DFT results

Compound  Symmetry  Functional  Result
cesium iron oxide (Cs8Fe2O7)  P2_1/c, No. 14  r2SCAN+U  electron effective mass m_e* at 7° from the (001) normal 0.48 mₑ; electron m* at 7° relative to the a axis 0.53 mₑ; electron effective mass along the b axis 0.60 mₑ
rubidium mercury indium fluoride (RbHg2InF8)  P-1, No. 2  DFT (r2SCAN)  effective electron mass at 14° to the [11−1] direction 0.51 mₑ; effective electron mass at 16° to the [1−10] direction 0.65 mₑ; effective electron mass at 21° to the [111] direction 0.74 mₑ
Cs2SrCaBi2  P-4m2  r2SCAN+rVV10  m_e* (∥ ab) 0.19 mₑ; effective electron mass in the c direction 0.22 mₑ
samarium holmium chloride (SmHoCl3)  C2/m, No. 12  r2SCAN+rVV10  electron effective mass along the b axis 0.94 mₑ; m_e* (5° from [001]) 1.5 mₑ; m_n* at 5° to the bc-plane normal 11 mₑ
In1 Nb4 Se4 Te4  R3m, No. 160  r2SCAN+rVV10  m_e* (∥ ab) 6.0 mₑ; effective electron mass in the c direction 5.0 mₑ
C18 F10 S2  P-1, No. 2  r2SCAN+rVV10  effective electron mass at 10° to the [1−10] direction 1.4 mₑ; effective electron mass at 11° to the [110] direction 3.3 mₑ; conduction-band effective mass normal to the (001) plane 40 mₑ
B2 O6 Pb3  C2/m, No. 12  r2SCAN+rVV10  electron m* at 13° relative to the a axis 0.46 mₑ; electron effective mass along the b axis 0.55 mₑ; electron effective mass m_e* at 13° from the (001) normal 0.94 mₑ
rubidium neptunium zirconium selenide (Rb3Np3ZrSe8)  R-3m, No. 166  r2SCAN+rVV10  m_e* (∥ ab) 0.42 mₑ; effective electron mass in the c direction 1.6 mₑ
Ca2BiTaO6  R-3  DFT (r2SCAN)  m_e* (∥ ab) 0.73 mₑ; effective electron mass in the c direction 2.2 mₑ
potassium rhenium fluoride (K2ReF6)  P-3m1, No. 164  DFT (r2SCAN)  m_e* (∥ ab) 16 mₑ
C1 F1 O3 Y1  P-62m, No. 189  DFT (r2SCAN)  m_e* (∥ ab) 3.2 mₑ; effective electron mass in the c direction 1.3 mₑ
cesium manganese bromide (Cs2MnBr4)  Pnma, No. 62  r2SCAN+U+rVV10  electron effective mass along the b axis 0.44 mₑ; effective electron mass in the c direction 0.48 mₑ; electron m* (∥ a) 0.52 mₑ
F6 H6 Hf1 O2  P-3m1, No. 164  r2SCAN+rVV10  m_e* (∥ ab) 0.63 mₑ; effective electron mass in the c direction 0.66 mₑ
melilite-type Dy2Be2GeO7  -  DFT (r2SCAN)  m_e* (∥ ab) 0.47 mₑ; effective electron mass in the c direction 0.60 mₑ
barium magnesium tin telluride (BaMgSnTe3)  P2_1/m, No. 11  r2SCAN+rVV10  electron effective mass along the b axis 0.28 mₑ; electron m* at 2° relative to the a axis 0.85 mₑ; electron effective mass m_e* at 2° from the (001) normal 2.3 mₑ
cesium lutetium beryllium selenide (CsLuBeSe3)  Cmcm, No. 63  r2SCAN+rVV10  electron m* (∥ a) 0.24 mₑ; effective electron mass in the c direction 1.2 mₑ; electron effective mass along the b axis 1.4 mₑ